Compound & Space group & Theory & Remark & Result \\
\hline
TiRhCu$_{2}$ & P4mm, tetragonal & r²SCAN+rVV10 & - & volume per atom 13.2 A^3/atom \\
Sn$_{3}$Sb$_{4}$ & R-3m, rhombohedral & r²SCAN & on (0001) & r2SCAN potential of zero charge E$_{pzc}$ -0.45 V; r²SCAN electrical double-layer capacitance 14.8 μF/cm² \\